Task: estimate the r2SCAN result for trigonal intermetallic CrCo<sub>6</sub>Ga<sub>5</sub> [P-3m1].
Answer: magnetic moment per atom 0.00 Bohr magnetons per atom

Task: estimate the r2SCAN result for tetragonal intermetallic Fe<sub>3</sub>Pd<sub>4</sub> [I4/mmm].
Answer: magnetic moment per atom 1.55 Bohr magnetons per atom

Q: What does r2SCAN give for orthorhombic intermetallic Sc<sub>2</sub>Pt<sub>4</sub>Al<sub>3</sub> [Cmce]?
A: The magnetic moment per atom is 0.00 Bohr magnetons per atom.

Task: estimate the r2SCAN+rVV10 result for tetragonal ordered Mg<sub>0.5</sub>Cd<sub>0.5</sub>Se [I-42d].
Answer: magnetic moment per atom 0.00 Bohr magnetons per atom

Task: estimate the r2SCAN+U result for Li4Co3Ti3Nb2O16 [Cm] (remark: the magnetic order is undecided).
Answer: magnetic moment per atom 0.11 Bohr magnetons per atom

Q: What does r2SCAN+rVV10 give for monoclinic AlPSe<sub>2</sub>S<sub>2</sub> [C2]?
A: The magnetic moment per atom is 0.00 Bohr magnetons per atom.

Task: estimate the r2SCAN result for Ca4GeN4 [C2/c].
Answer: magnetic moment per atom 0.00 Bohr magnetons per atom

Task: estimate the r2SCAN result for tetragonal Mn<sub>3</sub>Co<sub>4</sub>Si (manganese cobalt silicide) [I4/mmm].
Answer: magnetic moment per atom 1.62 Bohr magnetons per atom

Task: estimate the r2SCAN result for monoclinic Ag<sub>5</sub>BiO<sub>4</sub> (silver bismuth oxide) [P2<sub>1</sub>/c].
Answer: magnetic moment per atom 0.00 Bohr magnetons per atom

Q: What does r2SCAN+rVV10 give for orthorhombic Ag<sub>2</sub>SeO<sub>4</sub> [Fddd]?
A: The magnetic moment per atom is 0.00 Bohr magnetons per atom.

Q: What does r2SCAN+rVV10 give for NbSbO4 [Pbcn]?
A: The magnetic moment per atom is 0.00 Bohr magnetons per atom.

Q: What does r2SCAN give for C15 Be<sub>2</sub>Ta?
A: The magnetic moment per atom is 0.00 Bohr magnetons per atom.

Q: What does PBEsol give for orthorhombic intermetallic Y<sub>2</sub>Ni<sub>2</sub>Sn [Immm]?
A: The magnetic moment per atom is 0.00 Bohr magnetons per atom.

Task: estimate the r2SCAN+rVV10 result for Ca4Bi6O13 [Amm2].
Answer: magnetic moment per atom 0.00 Bohr magnetons per atom

Q: What does r2SCANh give for scheelite-type MoBaO<sub>4</sub>?
A: The magnetic moment per atom is 0.00 Bohr magnetons per atom.

Task: estimate the r2SCANh result for tetragonal HgBeSi<sub>2</sub>P<sub>4</sub> [I-4].
Answer: magnetic moment per atom 0.00 Bohr magnetons per atom

Task: estimate the r2SCAN+rVV10 result for trigonal Ge<sub>2</sub>Sb<sub>2</sub>S<sub>5</sub> [P-3m1].
Answer: magnetic moment per atom 0.00 Bohr magnetons per atom

Task: estimate the rev-vdW-DF2 result for orthorhombic ZrSeBr [Pmmn].
Answer: magnetic moment per atom 0.00 Bohr magnetons per atom

Task: estimate the r2SCAN+U result for rhombohedral Mg<sub>2</sub>Ni<sub>3</sub>O<sub>8</sub> (magnesium nickel oxide) [R-3m].
Answer: magnetic moment per atom 0.00 Bohr magnetons per atom

Task: estimate the r2SCAN result for cubic Li<sub>2</sub>Pd<sub>3</sub>B (lithium palladium boride) [P4<sub>3</sub>32].
Answer: magnetic moment per atom 0.00 Bohr magnetons per atom

Task: estimate the r2SCAN result for SmCu3Fe4O12 [Im-3] (remark: 4f moments left out).
Answer: magnetic moment per atom 0.70 Bohr magnetons per atom

Q: What does r2SCAN give for Fe2RhGe [F-43m]?
A: The magnetic moment per atom is 1.36 Bohr magnetons per atom.

Task: estimate the r2SCAN result for K2NiF4-type ZrBa<sub>2</sub>S<sub>4</sub>.
Answer: magnetic moment per atom 0.00 Bohr magnetons per atom

Task: estimate the r2SCAN result for trigonal intermetallic MnFe<sub>4</sub>Ga [P3m1].
Answer: magnetic moment per atom 2.07 Bohr magnetons per atom

Q: What does r2SCAN give for orthorhombic intermetallic ErFeIr [Imma] (remark: 4f moments left out)?
A: The magnetic moment per atom is 0.90 Bohr magnetons per atom.

Q: What does HSE06 give for monoclinic CaThNb<sub>2</sub>O<sub>8</sub> (calcium thorium niobium oxide) [C2]?
A: The magnetic moment per atom is 0.00 Bohr magnetons per atom.

Q: What does r2SCAN give for monoclinic Y<sub>5</sub>ZrN<sub>6</sub> (yttrium zirconium nitride) [C2/m]?
A: The magnetic moment per atom is 0.00 Bohr magnetons per atom.

Task: estimate the PBE0 result for BaTe3 [P-421m].
Answer: magnetic moment per atom 0.00 Bohr magnetons per atom

Q: What does r2SCAN+rVV10 give for orthorhombic HAsO<sub>2</sub> [Pna2<sub>1</sub>]?
A: The magnetic moment per atom is 0.00 Bohr magnetons per atom.

Q: What does r2SCAN+rVV10 give for Er5Bi2 [Cmcm] (remark: 4f moments left out; the magnetic order is undecided)?
A: The magnetic moment per atom is 0.03 Bohr magnetons per atom.

Q: What does r2SCAN give for monoclinic Nb<sub>2</sub>VC<sub>2</sub> (niobium vanadium carbide) [C2/c]?
A: The magnetic moment per atom is 0.00 Bohr magnetons per atom.

Task: estimate the r2SCAN result for Tl2Se3 [Cc].
Answer: magnetic moment per atom 0.00 Bohr magnetons per atom